According to r2SCAN meta-GGA, an In atom (bonded to 5 O and 1 H; to 6 O without the defect; 1.94 Å from the defect) at an O vacancy holding one H (charge +1; as H on metal; the missing O was bonded to 3 In and 1 Zn; nearest metals Zn at 2.1 Å, In at 2.1 Å, In at 2.6 Å, In at 2.8 Å and Ga at 3.0 Å) in amorphous InGaZnO4 (a-InGaZnO4) (remark: such values missed their lab check, which had only other elements; a learned potential made the glass; the structure isn't a minimum in HSE06) has an indium-115 quadrupolar coupling C_Q of -235 MHz and a quadrupolar asymmetry parameter ηQ of 0.83.